Calculated properties

compound  space group  case  method  remark  electron effective mass [m0]
WMoSSe3  No. 156  -  r2SCAN+rVV10  -  0.55
GaSc3O6  R3  -1% biaxial strain in the (0001) plane  GGA-PBEsol  -  1.68
Ba2OI2  Ibam  -  DFT-LDA  -  0.50
Ge2ZrHfO6  No. 38  -  GGA-PBE  -  0.59
Sr2OI2  No. 65  -  r²SCAN  -  0.64
SrAl2ZrO6  No. 155  -  GGA-PBEsol  doubtful  1.40
LuInTa2O8  No. 3  +3% biaxial strain in the (001) plane  GGA-PBEsol  -  2.16
Pb2SSe  No. 38  -  rev-vdW-DF2  -  0.14
Ga5PSb4  No. 82  -  GGA-PBEsol  -  0.02
θ-aluminum(III) oxide  No. 12  +4.5% biaxial strain in the (001) plane, other dimensions held  GGA-PBE  -  0.34
Ge3Si3N8  No. 6  -0.75% biaxial strain in the (100) plane  GGA-PBEsol  -  0.38
NaLiC2  Imm2  -  GGA-PBE  -  0.80
CdZnW2O8  P2  -3% biaxial strain in the (001) plane, other dimensions held  GGA-PBEsol  doubtful  2.34
CSi3O8  C2  -  MS2  -  0.51
In4AlAs5  No. 160  -  r²SCAN  -  0.03
GeSi6C7  No. 160  +1% uniaxial strain along [11-20]  GGA-PBE  -  0.42
MgZnO2  No. 156  +2% uniaxial strain along [0001]  GGA-PBE  -  0.26
NaLiS2  No. 156  +1.5% biaxial strain in the (0001) plane  WC  -  0.54
MgZn3O4  P3m1  -  PBEsol+D3  -  0.21
tetragonal PbTiO3  P4mm  -  DFT-LDA  doubtful  0.71
ZnCdSi2O6  No. 8  -  GGA-PBEsol  -  0.30
BaMgTi2O6  No. 160  -  r²SCAN  -  1.74
AuBiAsCl  R3m  -  PBE+D3(BJ)  doubtful  0.45
K3TeF  No. 221  -1.2% biaxial strain in the (001) plane  GGA-PBEsol  -  0.27